Calculated properties

| compound | symmetry | system | functional | remark | result |
|---|---|---|---|---|---|
| monoclinic Pb2Ge3C | Cm | - | LDA | - | volume 22.3 Å³/atom |
| tetragonal VCrW | I4mm | - | HSE06 | - | volume 13.3 Å³/atom |
| tetragonal TaW2Mo3 | P4/mmm | - | PET-MAD-S 1.6 (machine-learned potential) | - | lowest optical phonon at the zone centre (negative if imaginary) 84.24 cm⁻¹ |
| orthorhombic InGaNAs | Pmc21 | - | vdW-DF3-opt1 | - | volume 18.7 Å³/atom |
| tetragonal Zr4RuPd | P4/mmm | - | r2SCAN | without LO-TO splitting | highest zone-center phonon frequency 239 cm-1 |
| tetragonal Sr2SiGeN4 | I-4 | - | SevenNet-l3i5 (machine-learned potential) | - | formation energy -0.87 eV/atom |
| β-tungsten monoboride | Cmcm | -1.2% [010] uniaxial strain | HSE06 | - | lowest optical phonon at the zone centre (negative if imaginary) 166.9 cm⁻¹ |
| TiMo3Se2Te6 | P3m1 | +1% uniaxial strain along [1-100] | r²SCAN+rVV10 | without LO-TO splitting | highest zone-center phonon frequency 323 cm-1 |
| rhombohedral BaIr2Ni | R3m | - | r2SCAN | - | lattice constant a 4.332 Å; lattice constant c 16.66 Å; density 10.68 g/cm³; mean distance to the nearest neighbour 2.614 Å |
| cubic CaMgAgGa | F-43m | - | r2SCAN | - | density of states within about 0.2 eV of the Fermi level 0.445 states/eV per atom; mean Fermi velocity 7.598 10⁵ m/s; Drude plasma energy (mean over directions) 5.777 eV; resistivity times mean free path, ρλ (mean over directions) 11.85 10⁻¹⁶ Ω m² |
| Na2TlBiI6 | R3 | - | r2SCAN | - | hole mass (harmonic mean over directions) 0.638 m_e |
| rhombohedral Mg3Nb2 | R-3m | - | r2SCAN | - | density of states within about 0.2 eV of the Fermi level 0.729 states/eV per atom |
| L12 Pt3Cd | - | under biaxial strain of +1.6% in the (001) plane | WC | - | calculated band gap 0.00 eV |
| cubic GaAl3As4 | P-43m | - | r2SCAN | without LO-TO splitting | highest zone-center phonon frequency 381 cm-1 |
| monoclinic Zn2GeSiN4 | Pm | - | PBEsol | - | shear modulus (Hill average) 90.77 GPa; Young's modulus (Hill average) 231.0 GPa; Poisson's ratio (Hill average) 0.273; longitudinal speed of sound in a polycrystal 7.313 km/s; transverse speed of sound in a polycrystal 4.088 km/s |
| Ag2PbO2 | C2/c | - | HSE06 | - | calculated band gap 2.28 eV |
| palmierite-type Ba3Nb2O8 | - | under biaxial strain of -2.4% in the (0001) plane | TASK | - | calculated band gap 5.99 eV |
| orthorhombic Sr3PbO4 | Amm2 | under biaxial strain of +3% in the (100) plane | r²SCAN+rVV10+SOC | - | calculated smallest direct gap 1.752 eV |
| KRhF6 | R-3 | at 15 GPa | r2SCAN | - | change in volume -24.16 % |
| cubic iron monoaluminide | Pm-3m | - | WC+SOC | - | net magnetic moment 0.35 μB/atom |
| tetragonal Mg2CuAlSe4 | I-42m | under biaxial strain of -1.5% in the (100) plane | PBEsol | - | lowest optical phonon at the zone centre (negative if imaginary) 59.17 cm⁻¹ |
| O1-nickel(IV) oxide | P-3m1 | +1.6% [1-100] uniaxial strain | HSE06+D3 | - | calculated band gap 2.54 eV |
| orthorhombic Hg4MgZnSe4Te2 | C222 | - | r2SCAN | - | volume 29.6 Å³/atom |
| orthorhombic Ti3Mo | Immm | - | HSE06 | - | formation energy -0.04 eV/atom |